DFT results

crystal  theory  remark  max. Si-I bond length (adsorbate) [Å]
SiI3OC(CH3)(CHC(CH3)(O)) adsorbed on Ru/Si-terminated CsCl-type RuSi(110)  rev-vdW-DF2  a lower, chelated state may have been missed  2.56
SiI2OCH3 adsorbed on the Si-terminated HfSi(210) surface (b < c < a)  rev-vdW-DF2  -  2.82
SiI2N(CH3)2 adsorbed on Si-terminated NbSi2(10-12)  rev-vdW-DF2  some starts fell apart, so it may be short-lived  2.63